Simulation summary

When the complex formed by a Ge atom occupying an Y lattice site and H in an interstitial position (Ge_Y–H_i) in cubic Y2O3 (Y site (6 × O, 2.25–2.33 Å), q = +2) is calculated with r²SCAN (remark: such values missed their lab check, which had only other elements), the initial-state Y 3d binding-energy shift from the perfect crystal (one atom 2.4 Å from the defect's centre) is 0.72 eV, the initial-state Y 3d binding-energy shift from the perfect crystal (one atom 2.5 Å from the defect's centre) is 0.66 eV, the initial-state Y 3d binding-energy shift from the perfect crystal (one atom 2.6 Å from the defect's centre) is 0.84 eV, the initial-state Y 3d binding-energy shift from the perfect crystal (one atom 4.2 Å from the defect's centre) is 0.77 eV, the initial-state Y 3d binding-energy shift from the perfect crystal (one atom 4.6 Å from the defect's centre) is 0.44 eV and the initial-state Y 3d binding-energy shift from the perfect crystal (one atom 4.7 Å from the defect's centre) is 0.44 eV.